Simulation summary

| Crystal | Space group | Theory | Result |
|---|---|---|---|
| lithium scandium neptunium chloride (Li2ScNpCl8) | P2/m, No. 10 | r²SCAN+rVV10 shifted to the HSE06 gap | index of refraction at 37° to the a-axis for a wavelength of 589 nm 1.79; refractive index n for 589 nm light polarised at 39° to the c axis 1.87; refractive index at 589 nm for light polarized along b 1.95 |
| K3Pb2Cl8 | P-1 | r²SCAN+rVV10 shifted to the HSE06 gap | refractive index n for 589 nm light polarised at 34° to the c axis 1.76; refractive index at 589 nm for light polarized at 39° to b 1.79; refractive index at 589 nm for light polarized at 53° to b 1.85 |
| potassium scandium sulfide (K3ScS3) | C2/m, No. 12 | r²SCAN+rVV10 shifted to the HSE06 gap | refractive index n for 589 nm light polarised at 30° to the c axis 1.87; refractive index at 589 nm for light polarized along b 1.95; index of refraction at 41° to the a-axis for a wavelength of 589 nm 1.96 |
| Bi2OSe2 | P4/nmm, No. 129 | r²SCAN+rVV10 shifted to the HSE06 gap | ordinary refractive index at 589 nm 4.44; refractive index for 589 nm light polarised parallel to the c-axis 3.68 |
| Ag3GeP7 | P2_1/m, No. 11 | r²SCAN shifted to the HSE06 gap | refractive index n for 589 nm light polarised at 31° to the c axis 4.27; index of refraction at 14° to the a-axis for a wavelength of 589 nm 4.87; refractive index at 589 nm for light polarized along b 5.06 |
| NaPuBr6 | R-3 | r²SCAN+rVV10 shifted to the HSE06 gap | ordinary refractive index at 589 nm 2.09; refractive index for 589 nm light polarised parallel to the c-axis 1.85 |
| cesium gadolinium cadmium oxide (CsGdCdO3) | Cmcm, No. 63 | r²SCAN shifted to the HSE06 gap | refractive index for 589 nm light polarised parallel to the a-axis 1.92; refractive index at 589 nm for light polarized along b 1.86; refractive index for 589 nm light polarised parallel to the c-axis 1.98 |
| lithium calcium phosphide (Li4CaP2) | R-3m, No. 166 | r²SCAN shifted to the HSE06 gap | ordinary refractive index at 589 nm 2.82; refractive index for 589 nm light polarised parallel to the c-axis 3.05 |
| Ni2ScGeO6 | P1 | r²SCAN+U shifted to the HSE06 gap | refractive index at 589 nm for light polarized at 52° to b 2.18; refractive index n for 589 nm light polarised at 5° to the c axis 2.86; index of refraction at 10° to the a-axis for a wavelength of 589 nm 3.12 |
| Dy2S2ICl | Pmm2, No. 25 | r²SCAN+rVV10 shifted to the HSE06 gap | refractive index for 589 nm light polarised parallel to the a-axis 2.28; refractive index at 589 nm for light polarized along b 2.29; refractive index for 589 nm light polarised parallel to the c-axis 2.18 |
| potassium zinc oxide (K6ZnO4) | P6_3mc, No. 186 | r²SCAN shifted to the HSE06 gap | ordinary refractive index at 589 nm 1.81; refractive index for 589 nm light polarised parallel to the c-axis 1.79 |
| copper indium fluoride (CuIn2F8) | C2/m, No. 12 | r²SCAN shifted to the HSE06 gap | refractive index at 589 nm for light polarized along b 1.50; n(589 nm) nearly ⊥ ab 1.50; index of refraction at 7° to the a-axis for a wavelength of 589 nm 1.53 |
| K2NaTcO4 | I-4 | r²SCAN shifted to the HSE06 gap | ordinary refractive index at 589 nm 2.06; refractive index for 589 nm light polarised parallel to the c-axis 1.95 |
| cesium neodymium niobium oxide (CsNdNb2O7) | P4/mmm, No. 123 | r²SCAN shifted to the HSE06 gap | ordinary refractive index at 589 nm 2.07; refractive index for 589 nm light polarised parallel to the c-axis 2.11 |
| KCsGeBr4 | I4mm, No. 107 | r²SCAN+rVV10 shifted to the HSE06 gap | ordinary refractive index at 589 nm 2.45; refractive index for 589 nm light polarised parallel to the c-axis 2.02 |
| potassium cadmium neptunium oxide (K2CdNp3O12) | C2/m, No. 12 | r²SCAN shifted to the HSE06 gap | index of refraction at 11° to the a-axis for a wavelength of 589 nm 1.96; refractive index at 589 nm for light polarized along b 2.04; refractive index n for 589 nm light polarised at 43° to the c axis 2.05 |